Computed values

With r2SCAN, we obtain for half-Heusler TiCoSb (F-43m) a frequency of the highest polar LO mode of 329 cm-1.
With r2SCAN, we obtain for monoclinic lutetium molybdate (Lu2Mo3O12) (#15) a frequency of the highest polar LO mode of 959 cm-1.
With r2SCAN, we obtain for orthorhombic Mg2GeS4 (#62) a frequency of the highest polar LO mode of 452 cm-1.
With r2SCAN, we obtain for Ba2AgCuTe2F2 (P-4m2) a frequency of the highest polar LO mode of 319 cm-1.
With r2SCAN and r2SCAN+rVV10, we obtain for trigonal Cd3PCl3 (#164) a frequency of the highest polar LO mode of 395 cm-1.
With r2SCAN+U and HSE06, we obtain for hexagonal manganese titanium oxide (Mn3TiO8) (#186) a frequency of the highest polar LO mode of 796 cm-1.
Calculations on triclinic CuLi6B4O10 (#2) with r2SCAN and HSE06 yield a frequency of the highest polar LO mode of 1559 cm-1.
With r2SCAN, we obtain for orthorhombic Hf3O3N2 (#36) a frequency of the highest polar LO mode of 875 cm-1.
Calculations on orthorhombic ordered Ba0.5Ca0.5SnO3 (#31) with r2SCAN yield a frequency of the highest polar LO mode of 743 cm-1.
With r2SCAN, we obtain for monoclinic Ba2YB2O6Cl (#11) a frequency of the highest polar LO mode of 1401 cm-1.
With r2SCAN, we obtain for rhombohedral barium zinc oxide (Ba3ZnO4) (#167) a frequency of the highest polar LO mode of 590 cm-1.
Calculations on Sr3Cu2Sc2O5S2 (I4/mmm) with r2SCAN yield a frequency of the highest polar LO mode of 805 cm-1.
With r2SCAN, we obtain for Mg3SiO4F2 (Pnma) a frequency of the highest polar LO mode of 1057 cm-1.
Calculations on K2Zn2Si8O19 (C2) with r2SCAN yield a frequency of the highest polar LO mode of 1232 cm-1.
Calculations on orthorhombic ordered Hg0.5Cd0.5Te (#62) with r2SCAN and r2SCAN+rVV10 yield a frequency of the highest polar LO mode of 176 cm-1.
With r2SCAN, we obtain for cubic Li4BH10N3 (#199) a frequency of the highest polar LO mode of 3496 cm-1.